According to DFT-PBEsol, Li$_{2}$AgF$_{3}$ [Immm, No. 71] has a lowest optical phonon at the zone centre (negative if imaginary) of -189.2 cm⁻¹, a mean electronic relative permittivity of 2.926 and a long-wavelength refractive index (mean over directions) of 1.710.
At the GW (G₀W₀@r2SCAN) level, ordered Rb$_{0.5}$Cs$_{0.5}$Br [R$\bar{3}$m, No. 166] shows a calculated smallest direct gap of 7.023 eV.
At the DFT-r2SCAN level, Tl$_{3}$InP$_{2}$Bi$_{2}$ [C2, No. 5] shows a density of states within about 0.2 eV of the Fermi level of 0.060 states/eV per atom.
According to DFT-PBEsol, ordered AlP$_{0.2}$Sb$_{0.8}$ [I$\bar{4}$, No. 82] has a formation energy of -0.19 eV/atom.
According to DFT-r2SCAN, inverse Heusler Mn$_{2}$CoSi [F$\bar{4}$3m, No. 216] (remark: doubtful) has a density of 7.300 g/cm³, a mean distance to the nearest neighbour of 2.441 Å, a lattice constant a of 5.637 Å and a mean distance from the Co site to its 8 nearest neighbours of 2.441 Å.
According to DFT-r2SCAN, monoclinic NiP2 [C2/c] (+1.5% biaxial strain in the (010) plane) (remark: without LO-TO splitting) has a highest zone-center phonon of 457 cm-1.
According to CHGNet 0.3.0 (machine-learned potential), Cu [R-3m] has an energy relative to the fcc structure of -3.46 meV/atom.
At the DFT-HSE06 level, HgZn$_{2}$CdTe$_{4}$ [Pm, No. 6] shows a lowest optical phonon at the zone centre (negative if imaginary) of 28.79 cm⁻¹.
According to HISS, TiPb [Cmcm, No. 63] (remark: without LO-TO splitting) has a highest zone-center phonon of 279 cm-1.
At the GW (G₀W₀@r2SCAN) level, palladium diphosphide (PdP$_{2}$) [C2/c, No. 15] (-1.6% uniaxial strain parallel to [001]) shows a calculated band gap of 0.68 eV. Measurements on unstrained PdP2 (C2/c) find a band gap of 0.65 eV.
According to MACE-MPA-0+D3(BJ) (machine-learned potential), Sr$_{6}$SnGeO$_{2}$ [Fm$\bar{3}$m, No. 225] has a bulk modulus of 50 GPa.
At the RS-DDH level, the indium gallium aluminum oxide InGaAl2O6 [No. 160] shows a calculated band gap of 5.05 eV.
At the DFT-HSE06 level, SnB2TiS6 [R-3] (+1% biaxial strain in the (0001) plane, other dimensions held) shows a calculated smallest direct gap of 1.302 eV, an energy relative to the unstrained cell of 2.112 meV/atom and a mean in-plane stress, positive in tension of 1.641 GPa.
At the DFT-PBEsol level, Sc$_{2}$ZnO$_{4}$ [R3m, No. 160] (pressurized to 4 GPa) shows a volume of 11.8 Å³/atom.
At the SevenNet-l3i5+D3(BJ) (machine-learned potential) level, HgIn$_{4}$As$_{4}$Se [R3m, No. 160] (remark: without LO-TO splitting) shows a highest zone-center phonon of 215 cm-1.
At the DFT-PBEsol level, WVGe$_{2}$Si$_{2}$ [Cm, No. 8] shows a resistivity at 300 K of 17.2 μΩ cm.